compound; space group; system; functional; remark; result
ScCrF6; Fm-3m; (100) surface, ending in F over ScCrF4; r2SCAN+U; -; "filled surface-state position with respect to the VB maximum 0.92 eV; directionally averaged tensile surface stress 0.6 N/m"
m-ZrO2; -; magnesium-niobium pair (Mg_Zr–Nb_Zr); hybrid DFT (HSE06); the host may rearrange around Mg_Zr–Nb_Zr(+1); "metastable (+/0) CTL above the VBM 1.44 eV; metastable (+/0) CTL below the CBM 3.76 eV"
theta-Al2O3; -; vacancy-hydrogen pair (V_Al–H_i); hybrid DFT (HSE06); v_Al–H_i(-4) may not be converged; "metastable (3-/4-) CTL above the VBM 4.34 eV; metastable (3-/4-) CTL below the CBM 2.23 eV"
Sc2RuIn(100) slab; P4/mmm; top layer 2 Sc, then RuIn; DFT (r2SCAN); -; electron work function 3.04 eV
InSbS3; Pnma; In on Sb's site; r2SCAN+rVV10 with HSE06 band edges; -; emission bandwidth at 300 K for hole capture by a center of charge -1 0.42 eV
Cu2BeSiSe4; I-42m; hydrogen interstitial (H_i), in the growth that favours it most; r2SCAN with HSE06 band edges; -; "formation energy at the VBM for charge state +1 1.38 eV; formation energy at the VBM for charge state -1 2.47 eV"
BaSc2Si3O10; P21/m; hole trapped by its own lattice distortion; DFT (r2SCAN); -; "polaron self-trapping energy 0.95 eV; height of the level above the top of the valence band 2.29 eV; structural distortion energy ΔE_dist 1.34 eV; hopping energy barrier E_hop 0.41 eV"
GeSiS3; P21/c; interstitial H, in the growth that favours it most; r2SCAN+rVV10 with HSE06 band edges; -; formation energy for E_F in the middle of the band gap 1.41 eV
C8H7CoNO5; P-1; -; r2SCAN+rVV10; -; "layer height h from lowest to highest nucleus 5.30 Å; repeat distance per layer in the bulk 4.65 Å; minimum interlayer atom–atom distance 1.76 Å"
Ca2Au2InAl3; Cm; (100) surface, ending in Ca over Al; DFT (r2SCAN); -; electron work function 2.82 eV
TlPrMo2O8(112) slab; P4/nnc; top layer O, then O and O; DFT (r2SCAN); -; surface energy per unit area 0.44 J m⁻²
Nb3Te0.5Pt0.5; Pm-3n; disordered solid solution; DFT (r2SCAN); -; E_f -0.32 eV/atom
Ca2NbMoO6(11-1) slab; C2/m; top layer CaO, then CaO, from the bulk band edges; hybrid DFT (HSE06); -; IP 2.86 eV
InGaZnO4; P2/m; Al on Zn's site next to a vacancy of O, an ordered alloy; hybrid DFT (HSE06); -; "(3+/+) CTL above the VBM 2.31 eV; (3+/+) CTL below the CBM 0.67 eV"
La4Zr3O12; P1; interstitial Zr; r2SCAN with HSE06 band edges; -; "no. of unpaired electrons for defect charge +4 0.00; no. of unpaired electrons for defect charge +3 1; no. of unpaired electrons for defect charge +2 2; no. of unpaired electrons for defect charge +1 3; no. of unpaired electrons for defect charge 0 2; no. of unpaired electrons for defect charge -1 1"
CuMgInTe3; Cm; vacancy on the copper sublattice (V_Cu), in the growth that favours it most; r2SCAN+rVV10 with HSE06 band edges; further charges may be stable; formation energy for E_F in the middle of the band gap 0.07 eV